CaLaAgS3 (Cmcm); r2SCAN shifted to the HSE06 gap; refractive index at long wavelengths 2.44; electronic permittivity 5.96; refractive index at 589 nm 2.60; birefringence at long wavelengths 0.061; birefringence at 589 nm 0.065; Abbe number 11
LaZnGa₃ intermetallic (I4mm); r2SCAN; interband ε2 (0.5 eV) 78; interband ε2 (0.75 eV) 53; interband ε2 (1 eV) 42; interband ε2 (1.25 eV) 35; interband ε2 (1.5 eV) 31; interband ε2 (2 eV) 30
Sr3Pd2Sn3 (C2/m); r2SCAN; states at Fermi level with spin-orbit coupling 0.52 per eV per atom
Sr₂Ir₄GaSn₃ intermetallic (P4̄m2); r2SCAN; calculated band gap 0.0 eV
La₄SiPS₂ (P2/m); r2SCAN+rVV10; states at the Fermi level per eV per atom of its element (La 5d) 0.38; states at the Fermi level per eV per atom of its element (La 4f) 0.056; states at the Fermi level per eV per atom of its element (Si 3p) 0.16; states at the Fermi level per eV per atom of its element (P 3p) 0.054; states at the Fermi level per eV per atom of its element (S 3p) 0.045
yttrium magnesium palladium arsenide (YMgPd₂As₂) (P6₃/mmc); r2SCAN; reflectance (450 nm) 38 %; reflectance (550 nm) 36 %; reflectance (633 nm) 35 %; reflectance (650 nm) 35 %
SnSiSe₃ (P2₁/c); r2SCAN+rVV10; volume 28 Å³ per atom
Ti₃TeSe₆ (P3̄m1); r2SCAN+rVV10; mean Bader charge (Ti) 1.69 e; mean Bader charge (Te) 0.00 e; mean Bader charge (Se) -0.85 e
thallium uranium titanium oxide (Tl₂U₃TiO₁₂) (R3̄m); r2SCAN shifted to the HSE06 gap; refractive index at 589 nm (across c) 2.17; refractive index at 589 nm (along c) 2.20
Sc₂NiAl₈ intermetallic (P4/mmm); r2SCAN; electrons per atom (filled shells, Sc 3d) 2.2; band centre from the Fermi level (filled shells, Sc 3d) -2.22 eV; electrons per atom (filled shells, Ni 3d) 8.9; band centre from the Fermi level (filled shells, Ni 3d) -2.96 eV; electrons per atom (filled shells, Al 3p) 2.2; band centre from the Fermi level (filled shells, Al 3p) -3.78 eV
K2Fe2O(C2O4)2Cl2·4H2O (Fdd2); HSE06; sizes of the largest moments within atomic spheres (Fe) 3.79 μB
TlAgOsCl6 (C2); r2SCAN+rVV10; mean spins with what they induce (Os) 2 μB